Computed values

HSE06 + SOC gives holes in Rb2Hg2PdBr8 (C2/m) a thermopower at 300 K for a doping level of 1e+18 cm⁻³ of 676 μV K⁻¹, a thermopower at 300 K for a doping level of 1e+19 cm⁻³ of 477 μV K⁻¹, a thermopower at 300 K for a doping level of 1e+20 cm⁻³ of 279 μV K⁻¹ and a thermopower at 300 K for a doping level of 1e+21 cm⁻³ of 79 μV K⁻¹.